Simulation summary

crystal & symmetry & method & remark & formation enthalpy [eV atom⁻¹] \\
\hline
TiVC & #109 & DFT-HSE06 & - & -0.65 \\
Hf2TiCoV4Ge4 & Amm2 & PET-OMat-S (machine-learned potential) & - & -0.40 \\
MgRuNiAl & #216 & DFT-r2SCAN & - & -0.40 \\
In2GeTe & I-42d & DFT-HSE06 & - & -0.22 \\
NiZnGa & Imma & DFT-HSE06 & - & -0.30 \\
K2CuAs & #63 & PET-OMat-S (machine-learned potential) & - & -0.35 \\
Na3VS2Se2 & #35 & SevenNet-0 (machine-learned potential) & - & -0.96 \\
Sr4Bi2O & #139 & DFT-HSE06 & - & -1.60 \\
AgInSn & #107 & DFT-HSE06 & - & 0.08 \\
Ge3Te & #123 & MS0 & - & 0.20 \\
MgCuInTe2S & #8 & DFT (LDA) & - & -0.53 \\
MgPdZn & #38 & DFT-HSE06 & doubtful: it includes the strain energy of another functional's geometry & -0.60 \\
TlErTe2 & #166 & DFT-PBEsol & not the ground state & -0.98 \\
TiRhPdCu & Pmmm & r2SCAN+D3(BJ)-ATM & - & -0.58 \\
In2GaAlAs4 & #115 & PET-OMat-S+D3(BJ) (machine-learned potential) & - & -0.24 \\
IrRhZnGa & F-43m & DFT-HSE06 & - & -0.68 \\
Ru2NiAl3 & #123 & DFT-r2SCAN & - & -0.73 \\
Li2Pd3Zn & #123 & DFT-PBEsol & - & -0.47 \\
BaCaZnTe3 & #63 & TM & doubtful: it includes the strain energy of another functional's geometry & -1.31 \\
TaWMo2N4 & #164 & DFT-PBEsol & - & -0.65 \\
Pb3CdS4 & #166 & BEEF-vdW & - & -0.61 \\
ordered PbGe0.6Si0.4 & #160 & DFT-HSE06 & - & 0.30 \\
NaRhO2 & #227 & DFT-r2SCAN & - & -1.39 \\
ordered Hf0.75Zr0.25 & #25 & PET-OMAD-S (machine-learned potential) & - & 0.00 \\
ordered In0.25Ga0.75Sb & #6 & DFT (LDA) & doubtful: it includes the strain energy of another functional's geometry & -0.11 \\
MnCN2 & #187 & DFT-r2SCAN & - & -0.33 \\
BeZn3At8 & #5 & optB86b-vdW & doubtful: it includes the strain energy of another functional's geometry & -0.55 \\
Au3SnBiSb & #63 & DFT-PBEsol & - & -0.06 \\
Ca2PtB & #160 & DFT-HSE06 & doubtful: it includes the strain energy of another functional's geometry & -0.42 \\
K3RbPd2H4 & Amm2 & DFT (LDA) & doubtful: it includes the strain energy of another functional's geometry & -0.30 \\
CaIrNiSi2 & #119 & DFT-HSE06 & - & -0.80 \\
Ru3As2 & #164 & DFT-PBEsol & - & -0.08 \\